Simulation summary

AsW [No. 186]
functional: rev-vdW-DF2
N(E) within ~0.2 eV of E_F: 1.009 states/eV per atom
Fermi velocity averaged over the Fermi surface: 3.315 10⁵ m/s

CsZr2P2 [I4/mmm]
functional: PBEsol
N(E) within ~0.2 eV of E_F: 0.518 states/eV per atom

ZrSnSe3Te [P3m1]
functional: r2SCAN+rVV10
N(E) within ~0.2 eV of E_F: 0.113 states/eV per atom

BaP2Ru2 [No. 139]
functional: LAK
N(E) within ~0.2 eV of E_F: 0.329 states/eV per atom

SSeTi, ultrathin sheet, biaxial in-plane strain ε = -2.4%
functional: PBE
N(E) within ~0.2 eV of E_F: 0.288 states/eV per atom
energy relative to the unstrained structure: 10.55 meV atom⁻¹
mean in-plane 2D stress (positive = tensile): -2.002 N/m

As3AuIn3P [No. 38]
functional: PBEsol
N(E) within ~0.2 eV of E_F: 0.354 states/eV per atom

Ti4In2CN [P-3m1], +3% uniaxial strain along [11-20]
functional: LDA
N(E) within ~0.2 eV of E_F: 0.385 states/eV per atom

SSeSnZn [No. 38], P = 6 GPa
functional: PBEsol
N(E) within ~0.2 eV of E_F: 0.257 states/eV per atom
Fermi velocity averaged over the Fermi surface: 6.199 10⁵ m/s

GeSSe [No. 10]
functional: optB88-vdW
N(E) within ~0.2 eV of E_F: 0.165 states/eV per atom
G_VRH: 19.68 GPa
Young's modulus E in the Hill approximation: 50.68 GPa
VRH Poisson's ratio: 0.288

PtGe2 [Pnnm], +1.5% shear strain between [010] and [100]
functional: PBEsol
N(E) within ~0.2 eV of E_F: 0.370 states/eV per atom

CGe3Si2Sn2 [No. 160], under biaxial strain of -1% in the (0001) plane
functional: PBE
N(E) within ~0.2 eV of E_F: 0.104 states/eV per atom

IrPtSi4Ti2 [No. 6]
functional: PBE
N(E) within ~0.2 eV of E_F: 0.460 states/eV per atom

Au3Zn [Pm-3m]
functional: PBEsol
N(E) within ~0.2 eV of E_F: 0.320 states/eV per atom
Fermi velocity averaged over the Fermi surface: 9.727 10⁵ m/s

HfVCd [I4mm]
functional: PBE
N(E) within ~0.2 eV of E_F: 0.959 states/eV per atom
Fermi velocity averaged over the Fermi surface: 2.657 10⁵ m/s

CdP2Pb [No. 160]
functional: PBEsol
N(E) within ~0.2 eV of E_F: 0.196 states/eV per atom
Fermi velocity averaged over the Fermi surface: 3.996 10⁵ m/s

NbTe4W [No. 187], under biaxial strain of +1% in the (0001) plane
functional: rev-vdW-DF2
N(E) within ~0.2 eV of E_F: 0.563 states/eV per atom
energy relative to the unstrained structure: 1.880 meV atom⁻¹
⟨σ_∥⟩ (tension positive): 1.309 GPa